* Rh₂Pd₁₃ [P-1], (010) face, d_slab = 11.6 Å: HSE06 work function φ 4.84 eV
* TiNb₂N₃ [P-6m2], (11-20) face, d_slab = 7.3 Å: r2SCAN work function φ 4.08 eV